Pd2Zr (I4/mmm, tetragonal) by vdW-DF-C09 => density of states within about 0.4 eV of the Fermi energy 0.556 states/eV per atom
(110) CoCuPt surface (I4mm, tetragonal), 11.3 Å film by N12 => magnetic moment 0.65 μ_B/atom